compound, space group, method, remark, formation energy [eV per atom]
BeHgZn3S5, R3m, PBEsol, -, -0.7
TiRhAg2, I4/mmm, r2SCAN, -, -0.2
KAgPCl6, C2, PBEsol, -, -0.9
GaB3Sb3As, Pmm2, HSE06, -, 0.2
SrNiGa3, I4mm, r2SCAN, -, -0.5
SnCd2ZnO4, Imma, r2SCAN+rVV10, -, -1.2
MgCaPt2Al2, P-3m1, HSE06, doubtful: it includes the strain energy of another functional's geometry, -1.0
NaFeS2, C2/m, PBEsol, not the ground state; doubtful, -0.7
MgPb3S2Se2, R3m, MACE-MPA-0 (machine-learned potential), -, -0.7
SrAu2Si2, I4/mmm, PET-OMat-S (machine-learned potential), -, -0.5
Ti2VAlN2, Imm2, PET-OMat-S (machine-learned potential), -, -0.9
ScZn2In, P4/mmm, LDA, -, -0.3